DFT results

With HSE06, we obtain for H in an interstitial position (H<sub>i</sub>) in Ca<sub>2</sub>Mg<sub>2</sub>GeSi (P4mm, no. 99) a (0/-) acceptor level above the valence band of 0.01 eV and a (0/-) acceptor level below the conduction band of 0.48 eV.

With r2SCAN with HSE06 band edges, we obtain for H in an interstitial position (H<sub>i</sub>) in pyrite-type MgO<sub>2</sub> (remark: further charges may be stable) a (0/-) acceptor level above the valence band of 2.43 eV and a (0/-) acceptor level below the conduction band of 3.93 eV.